Compound  Symmetry  Case  Method  Remark  Result  measured
Al3Ga4P3As4  Cm, monoclinic  -  DFT-LDA  -  theoretical maximum bandgap in the neighbourhood of the Fermi energy 1.261 eV; theoretical highest occupied to lowest unoccupied eigenvalue gap 1.261 eV  -
Cs2NaLi2Br5 (cesium sodium lithium bromide)  C2/m, monoclinic  -  WC  -  average electron effective mass 0.34 m₀  -
intermetallic Mg15Mn  P-6m2, hexagonal  neutral Mg vacancy defect (site 3 of 5), supercell size: 48 atoms  DFT (PBEsol)  -  density of electronic states g(E) within roughly 0.4 eV on either side of the Fermi level 0.460 states/eV per atom; spin polarization ratio near the Fermi energy -19.18 %; total spin magnetic moment of the cell 11.38 Bohr magnetons; largest local spin magnetic moment μ_spin 3.901 Bohr magnetons  -
RbTiSe2 (rubidium titanium selenide)  C2/c, monoclinic  (001) slab, 5.5 Å thick  HSE03  -  ionization energy 5.13 eV  -
intermetallic PdCu3(10-10) surface  P6_3/mmc, hexagonal  9.0 Å thick  r2SCAN+D3(BJ)  -  surface energy σ 2.13 J/m²  -
rutile WO2  P42/mnm  S substituting for O, 25% S  r2SCAN-L  -  density of electronic states g(E) within roughly 0.4 eV on either side of the Fermi level 0.333 states/eV per atom  -
intermetallic Zr6NbRh5(001) surface  Immm, orthorhombic  6.9 Å thick  r2SCAN+SOC  -  density of electronic states g(E) within roughly 0.2 eV on either side of the Fermi level 0.900 states/eV per atom  -
sudovikovite (PtSe2)  -  Al substituting for Pt, substitution level 1/9  HSE06 hybrid DFT  doubtful: it includes the strain energy of another functional's geometry  substitution energy -0.79 eV  -
MoNiP  Pnma  (110) surface, 9.2 Å film  HSEsol  -  electron work function 4.58 eV  -
Pt(10-11) surface  P6_3/mmc, hexagonal  8.6 Å thick  vdW-DF  doubtful: it includes the strain energy of another functional's geometry  surface energy σ 1.41 J/m²  Pt (Fm-3m): mean surface energy 2.28 J/m² (solid at melting point)
CuPbAsS3  Pmn21  neutral As vacancy (site 2 of 2), 24-atom cell  r2SCAN meta-GGA  -  average outward displacement of the defect's nearest neighbors 0.187 Å; max. displacement of host atoms 0.560 Å  -
SnZrGe2O7  C2  neutral O vacancy (site 3 of 4), 33-atom cell, from the pure elements  r2SCAN meta-GGA  -  formation enthalpy 3.91 eV  -
MgAg2GeSe4  I-4  (100) surface, 8.9 Å film  DFT (PBEsol)  -  ionization energy 5.78 eV  -
La4Cu2O  I4/mmm  (100) surface, 12.3 Å film  vdW-DF2  -  theoretical electronic band gap 0.00 eV  -
intermetallic NiGa5  I4/mcm, tetragonal  Au substituting for Ni, substitution level 1/4  r2SCAN+rVV10  doubtful  density of electronic states g(E) within roughly 0.4 eV on either side of the Fermi level 0.206 states/eV per atom  -
HfZrV2C3N  P2/m  -  HSE06 hybrid DFT  -  density of electronic states g(E) within roughly 0.4 eV on either side of the Fermi level 0.242 states/eV per atom; ΔE_mix vs. R-3m Hf2V2C3N and R-3m Zr2V2C3N 0.450 meV/atom  -
intermetallic HfPd8Al2(001) surface  Immm, orthorhombic  12.2 Å thick  r2SCAN+SOC  -  electron work function 4.69 eV  -
SrGeV2O8  P-3, trigonal  neutral O vacancy defect (1-fold site), supercell size: 36 atoms  DFT (PBEsol)  -  total spin magnetic moment of the cell 2 Bohr magnetons; largest local spin magnetic moment μ_spin 0.960 Bohr magnetons  -
BiCa8SbTe4Br2  C222, orthorhombic  -  WC  -  theoretical electronic band gap 0.40 eV  -
BaPdCu5P2 (barium palladium copper phosphide)  P4/mmm, tetragonal  neutral P on the Pd site, supercell size: 36 atoms  HISS  -  density of electronic states g(E) within roughly 0.4 eV on either side of the Fermi level 0.199 states/eV per atom  -
α-Si3N4  P31c, trigonal  Zn substituting for Si (site 1 of 2), substitution level 1/12  DFT-LDA  doubtful: it includes the strain energy of another functional's geometry  substitution energy 6.48 eV  -
LaCrF6 (lanthanum chromium fluoride)  Fm-3m, cubic  neutral interstitial Cu, supercell size: 32 atoms  BEEF-vdW  -  total spin magnetic moment of the cell 13 Bohr magnetons; largest local spin magnetic moment μ_spin 2.801 Bohr magnetons  -
Na2Sb2SeS3  Pm, monoclinic  -  HSE06 hybrid DFT  -  mass density 4.007 g cm⁻³; mean nearest-neighbour distance 2.655 Å; lattice parameter a 7.116 Å; unit cell dimension b 3.977 Å; unit cell dimension c 7.197 Å; angle between the a and c axes of the conventional cell 109.1 degrees  -
MgZn2Al2  I4/mmm  (100) surface, 11.6 Å film  optB86b-vdW  doubtful: it includes the strain energy of another functional's geometry  surface energy σ 1.15 J/m²  -